Calculated properties

| crystal | theory | remark | segregation energy from its most stable site in bulk W (negative if bound) [eV] |
|---|---|---|---|
| O diffusion along the bcc W Σ3[1-10](111) STGB | RPBE | the same calculation in r2SCAN missed its lab check | -3.35 |